Simulation summary

## β-Ga2O3 (C2/m) with Cl on 1.11% of the O sites (6.3×10²⁰ cm⁻³), periodic array of neutral dopants, site beside 3 Ga (1 of them tetrahedral), at the undoped r2SCAN lattice, no spin-orbit coupling
TASK on r²SCAN geometries results
remark: the same calculation in HSE06 missed its lab check
a-axis optical mass m*$_{opt}$ (undoped host, rigid bands, same electron concentration): 0.421 m_0
b-axis optical effective mass of the pure host with the Fermi level rigidly shifted to give the same electron density: 0.403 m_0
optical effective mass perpendicular to the ab plane of the undoped host in the rigid-band approximation at the same electron concentration: 0.396 m_0